When Hf on Al's site next to Si on Al's site in wurtzite AlN (P63mc) (charge +1, spin 1/2, about C1 symmetry, nucleus: Al with 4 N at 1.86 to 1.94 Å, 2.94 Å from the atom with the most spin) is calculated with r²SCAN on HSE06 geometries (remark: sensitive to the k-mesh; the isotropic part lacks core polarization), the isotropic ²⁷Al hyperfine coupling a is -4.71 MHz and the axial ²⁷Al hyperfine coupling b (A∥ = a + 2b) is 3.05 MHz.